Computed values

| formula | case | functional | remark | stable charge with the Fermi level at the VBM of 4H-SiC [e] | stable charge with the Fermi level at the CBM of 4H-SiC [e] |
|---|---|---|---|---|---|
| Si on C's site near the interface of nitrided SiO2 on the polar faces of 4H-SiC | 5.8 Å into the 4H-SiC from interface 2, the C face, (000-1), of 4H-SiC against nitrided SiO2, at a site bonded to 4 Si | r2SCAN | one site in one model; shallow levels aren't counted | 1 | 0.00 |